| compound | method | remark | change in the total magnetic moment of the slab [Bohr magnetons] |
|---|---|---|---|
| single manganese solute atom on a substitutional site 2.5 Å below the (111) surface of molybdenum | rev-vdW-DF2 | its moment differs between functionals, so its structure may too | 0.2 |